DFT results

With PET-OMat-S (machine-learned potential), we obtain for CuNiSr2 in P63/mmc, no. 194 a lowest q = 0 optical phonon frequency ν_opt (minus sign if imaginary) of 27.78 1/cm.
With r²SCAN, we obtain for neutral antisite Ga on the P sublattice (GaP) (next to 2 B) in GaInBP3 in Imm2, no. 44 (30-atom simulation cell, with respect to the elemental phases) a ΔEf of 0.73 eV.